Calculated properties

PBEsol run on CoPd2In2 (P3m1, no. 156) (remark: without LO-TO splitting) finished: highest phonon wavenumber at q = 0 (without LO–TO splitting) = 222 1/cm
EAM (force field) run on Zr5Ni3 (P4/mmm, no. 123) (remark: without LO-TO splitting) finished: highest phonon wavenumber at q = 0 (without LO–TO splitting) = 223 1/cm
r²SCAN run on Zr3In (Pm-3n, no. 223) (remark: without LO-TO splitting) finished: highest phonon wavenumber at q = 0 (without LO–TO splitting) = 244 1/cm
PBEsol run on Sr2AuAl7 (P-4m2, no. 115) (remark: without LO-TO splitting) finished: highest phonon wavenumber at q = 0 (without LO–TO splitting) = 371 1/cm
PBEsol run on Ca3SnF2 (Cmcm, no. 63) (remark: without LO-TO splitting) finished: highest phonon wavenumber at q = 0 (without LO–TO splitting) = 399 1/cm
PBEsol run on GeSiO4 (Cmmm, no. 65), pressurized to 8 GPa (remark: without LO-TO splitting) finished: highest phonon wavenumber at q = 0 (without LO–TO splitting) = 909 1/cm
r²SCAN run on Mn2CoAl (F-43m, no. 216), uniaxial strain ε = +0.5% along [001] (remark: without LO-TO splitting) finished: highest phonon wavenumber at q = 0 (without LO–TO splitting) = 338 1/cm
SevenNet-0 (machine-learned potential) run on K5H4Cl (Immm), on the lattice of Rb5H4Cl (remark: without LO-TO splitting) finished: highest phonon wavenumber at q = 0 (without LO–TO splitting) = 492 1/cm
r²SCAN run on KRuSe2 (R3m) (remark: without LO-TO splitting) finished: highest phonon wavenumber at q = 0 (without LO–TO splitting) = 220 1/cm
r²SCAN run on Ca3LaY3O9 (R3, no. 146) (remark: without LO-TO splitting) finished: highest phonon wavenumber at q = 0 (without LO–TO splitting) = 611 1/cm
r2SCAN+D3(BJ)-ATM run on LiNbO3-type ZnSnO3 (remark: without LO-TO splitting) finished: highest phonon wavenumber at q = 0 (without LO–TO splitting) = 706 1/cm
MACE-MPA-0 (machine-learned potential) run on Al4TiO8 (C2/m, no. 12) (remark: without LO-TO splitting) finished: highest phonon wavenumber at q = 0 (without LO–TO splitting) = 825 1/cm